Simulation summary

substitutional gallium impurity at the amorphous-Ti0.50Si0.50-on-Si contact (sample 9, atomic plane 2, Si site 4, first shell of 2 Ti and 4 Si)
functional: r2SCAN (VASP, relaxed)
segregation energy relative to the bulk: -1.42 eV
change in electron barrier height (ΔΦB,n): 0.101 eV
volume increase due to the dopant: -0.481 Å3

a-Ti0.50Si0.50/Si interface model 26 with As_Si in plane 3 (site 4, 4 Si in the first shell)
functional: r2SCAN (our DFT code, unrelaxed, k points: 4)
segregation energy relative to the bulk: -0.23 eV
change in electron barrier height (ΔΦB,n): -0.230 eV